Calculated properties

We ran harmonic transition-state theory on optB88-vdW//rev-vdW-DF2 on the bond scission of adsorbed CH₂CNH that gives CHCNH* and H* on rhodium (111) (remark: the same calculation in rev-vdW-DF2 missed its lab check on barriers) and found that its decadic logarithm of the forward rate coefficient in s⁻¹ at 200 °C is 6.3, its decadic logarithm of the forward rate coefficient in s⁻¹ at 300 °C is 7.5, its decadic logarithm of the forward rate coefficient in s⁻¹ at 400 °C is 8.4, its common logarithm of the rate constant of the back reaction in s⁻¹ per site, at 300 °C and unit coverages is 7.9 and its common logarithm of the reaction probability per molecule striking the surface from the gas at 300 °C is 0.0.